Simulation summary

Compound & Symmetry & System & Method & Result \\
\hline
Cu4In3GaO8 & P-3m1 & +1.5% biaxial strain in the (0001) plane & GGA-PBEsol & a 3.273 Å; lattice constant c 22.89 Å; volumetric mass density 6.225 g/cm^3; ⟨d$_{NN}$⟩ 1.909 Å; distance from copper to the closest atom in its first coordination shell 1.825 Å; longest Cu–neighbour distance in the first coordination sphere 1.827 Å \\
As$_{4}$LiNaSn$_{4}$ & P2/m, monoclinic & under biaxial strain of -1.6% in the (001) plane & r2SCAN meta-GGA & a 6.858 Å; lattice constant b 3.934 Å; lattice constant c 9.298 Å; volumetric mass density 5.468 g/cm^3; ⟨d$_{NN}$⟩ 2.722 Å; distance from arsenic to the closest atom in its first coordination shell 2.660 Å \\
Pb$_{2}$ZrTiO$_{6}$ (PZT 50/50) & Pmm2, orthorhombic & - & GGA-PBEsol & a 4.007 Å; lattice constant b 7.932 Å; lattice constant c 4.274 Å; volumetric mass density 7.938 g/cm^3; ⟨d$_{NN}$⟩ 2.032 Å; distance from lead to the closest atom in its first coordination shell 2.471 Å \\
CNV$_{2}$ & P$\bar{3}$m1, trigonal & - & GGA-PBEsol & a 2.775 Å; lattice constant c 10.49 Å; volumetric mass density 6.073 g/cm^3; ⟨d$_{NN}$⟩ 2.067 Å; distance from vanadium to the closest atom in its first coordination shell 2.059 Å; longest V–neighbour distance in the first coordination sphere 2.077 Å \\